Computed values

* Ba3In4O9 (space group R32), (01-15) slab: r²SCAN+rVV10 surface energy σ 1.16 J m-2
* Ir6Al2B (space group Fm-3m), (110) surface: r2SCAN surface energy σ 2.29 J m-2
* WC-type zirconium monotelluride, (10-10) slab: r2SCAN surface energy σ 1.29 J m-2
* SrBi2O6 (space group P-31m), (0001) slab: r²SCAN+rVV10 (remark: perhaps lowered by a distortion) surface energy σ 1.60 J m-2
* Na5AsS4Br2 (space group Amm2), (031) slab: r²SCAN+rVV10 (remark: perhaps lowered by a distortion) surface energy σ 0.36 J m-2
* Dy2MgTiO6 (space group P21/c), (11-3) slab: r2SCAN surface energy σ 1.46 J m-2
* K2CuBr3 (space group Pnma), (111) slab: r2SCAN surface energy σ 0.21 J m-2
* Cd2SeS (space group P3m1), (11-20) slab: r²SCAN+rVV10 surface energy σ 0.47 J m-2